1. amorphous phase of In-Ga-Zn-O with 2:3:1 cation stoichiometry, In atom (bonded to 5 O and 2 H; to 6 O without the defect; 2.10 Å from the defect) at an O vacancy holding two H (charge 0; as two H on metals; the missing O was bonded to 1 In and 2 Ga; nearest metals Ga at 1.8 Å, In at 2.2 Å, Ga at 2.4 Å, Ga at 3.4 Å and Ga at 3.8 Å): r2SCAN meta-GGA (remark: not checked against measurements; a learned potential made the glass; with the core hole its sign may differ) In 1s binding energy shift without final-state effects, relative to the In average in the defect-free film 0.44 eV, ΔE_B(In 1s, initial state) with respect to the same site in the defect-free cell 0.29 eV
2. Al3Ru2 (I4/mmm), vacancy-assisted Zr migration, substituting for Al, as a complex with a vacant Al site: optB86b-vdW on r2SCAN geometries (remark: the same calculation in r2SCAN missed its lab check; a lower, disordered structure isn't counted; an upper bound) activation energy for diffusion with a frozen-in vacancy concentration 1.30 eV
3. decomposition of SiClF3* into SiF3* and Cl* over Ni/Si-terminated NiSi(010) (lattice constants ordered b < a < c): r2SCAN+rVV10//rev-vdW-DF2 (remark: not checked against measurements) reaction energy for separately adsorbed reactants and products -1.15 eV
4. amorphous phase of In-Ga-Zn-O with 1:3:6 cation stoichiometry, O atom (bonded to 1 In, 1 Ga and 1 Zn; 3.84 Å from the defect) at an O vacancy (charge 0; the missing O was bonded to 1 Ga and 3 Zn; nearest metals Zn at 1.4 Å, Ga at 1.6 Å, Zn at 2.4 Å, Zn at 2.6 Å and Zn at 3.3 Å): r2SCAN meta-GGA (remark: such values missed their lab check; a learned potential made the glass; includes a lasting rearrangement of the glass) NQCC C_Q for ¹⁷O 3.67 MHz, η (EFG) 0.45
5. elementary step CH3NCCH* → CH2NCCH* + H* on the Al/Cu-terminated θ-CuAl2(101) surface: rev-vdW-DF2 stretched C-H bond length in the TS geometry (bond breaking) 1.68 Å, imaginary frequency of the transition state (magnitude, rigid slab) 960 cm⁻¹, q_ads(TS), net Bader charge -2.18 e, E_ZPE(TS) − E_ZPE(IS) -0.19 eV
6. antipolar Pbca-ZrO2 with 3.12% O-site vacancies that are not charge-compensated, sharing the in-plane lattice of the polar phase's (111) film at 0% biaxial strain, in the orientation where its own energy is lowest, Zr32O62 computational cell: GGA-PBEsol (remark: not checked against measurements) shortest edge length of the pseudo-cubic unit cell 5.033 Å, intermediate pseudocubic lattice parameter 5.051 Å, max(a_pc, b_pc, c_pc) 5.251 Å
7. rutile titanium dioxide (P42/mnm), vacant Ti site, μ_tot(q = -3) = 1 μB, μ_tot(q = -4) = 0 μB: HISS (remark: one charge is never the lowest (negative U); depends on the cell's size; such barriers missed their lab check, and real ones can be far lower) electron capture barrier E_b (classical, CCD, initial charge state q = -3) 0.36 eV
8. amorphous As2Se3, one CH4 molecule, at one cell's bottleneck, centred 1.76 Å from the nearest atom of the undisturbed glass, closest contact H to As 2.49 Å: PBE0-D3(BJ) on r2SCAN+rVV10 geometries (remark: not checked against measurements; a learned potential made the glass; one of the path's saddles is unconfirmed, so the barrier may be too low; a lower path may be missing) energy barrier for permeation from the gas phase to the highest saddle point on the most favourable path through the glass 0.87 eV, diffusion activation energy E_D (maximum along the most favourable pathway through the glass, measured from the most stable site) 1.07 eV